We ran r2SCAN meta-GGA on GeSbSc2 in Cmcm, No. 63 and found that its CIELAB lightness is 74, its CIE 1976 a* coordinate is -2, its CIELAB b* is 1 and its C* is 3.